Simulation summary

gaseous InMe(SMe), name: (methanethiolato)(methyl)indium; PBE0-D3(BJ)//ωB97X-D3(BJ) (remark: not checked against measurements); first vertical ionization energy 7.21 eV; adiabatic ionization energy (AIE) 6.32 eV; electron affinity at the fixed neutral geometry 1.27 eV; EA (adiabatic) 1.75 eV; first VDE of the corresponding monoanion 1.99 eV
atomic O adsorbed on Si-terminated CoSi2(111) precovered with 16.1 Si per nm², surface cell area 1.12 nm²; optB88-vdW//rev-vdW-DF2 (remark: the same calculation in rev-vdW-DF2 missed its lab check on clean surfaces); formation energy w.r.t. H2O(g) + H2(g) -0.41 eV; E_ads − E_ads(clean surface), positive if weaker -0.17 eV
H-terminated Si(100)-(2×1) (initially one H per dimer atom) with 1.7 H atoms per nm² replaced by F, recoil ejection of SiF from the surface, single trajectory, recoil energy 8.683 eV, whole SiF group kicked along the outward surface normal, 3 Si–Si bonds to the surface, group's Si atom 1.51 Å below the topmost atom, 1.18 nm² cell, 0 K; r2SCAN molecular dynamics; ΔE_pot at 101.8 fs 6.73 eV; ΔE_pot at 128.8 fs 6.87 eV
w-AlN:Sc with Sc at 50% of cation sites, film orientation (0001), 0% biaxial strain, single quasi-random Al24Sc24N48 supercell, mono-domain; r²SCAN (remark: not checked against measurements); piezoelectric charge constant d33,f of a clamped film, perpendicular to the film plane 27.74 pm/V
Zr5SiSb3 [P6_3/mcm, #193], structure optimized with r2SCAN; r2SCAN + Boltzmann transport with a constant mean free path (remark: this method missed its lab check); ordinary Hall coefficient for B ∥ a and ω_cτ ≪ 1 at 295 K (R_H < 0 for electrons) -22.2 ×10⁻¹⁰ m³/C; 295 K low-field ordinary Hall coefficient (B along c, electrons negative, holes positive) -2.48 ×10⁻¹⁰ m³/C; low-field ordinary Hall constant at 295 K, averaged over field directions (positive if hole-like) -15.7 ×10⁻¹⁰ m³/C
first transition state in the aqueous cleavage of the Si-O bond of Si(OSiH3)2(OH)-OSiH3 (a cluster model of SiO2) by water (helped by ethylenediamine), 3 further explicit waters, etchant at 1 mol/L, associative path; at this point: Si-O forms and H transfer; ωB97M-V/SMD//B3LYP-D4; Wiberg bond order (WBO) of the silicon–oxygen bond to the leaving group 0.56; IAO atomic charge at the Si centre 1.83 e; IAO partial charge of the leaving oxygen atom -1.01 e; Wiberg index for the partially formed Si-O bond 0.34
ionizing collision of an electron with a free Si(SiH3)Cl molecule producing Si(SiH3) + Cl⁺ + 2e; PBE0-D3(BJ)//ωB97X-D3(BJ) (remark: not checked against measurements); minimum energy thermochemically required for the reaction at 0 K 17.25 eV
initially bare Pt(110), after adsorbing 2.3 Cl per nm², 0.87 nm² cell; r2SCAN+rVV10 (remark: its electronic state is in doubt; r2SCAN+rVV10's magnetism here may be an artefact); Q_Bader (mean, before modification) of surface Pt that ends up bonded to 1 added Cl -0.03 e; average Bader charge on surface Pt atoms with 1 added Cl, after surface modification 0.12 e; mean interatomic distance, prior to modification, along the Pt–Pt back bonds that stay intact, for surface Pt binding 1 added Cl 2.706 Å; mean interatomic distance along intact Pt–Pt back bonds in the modified surface, for surface Pt binding 1 added Cl 2.730 Å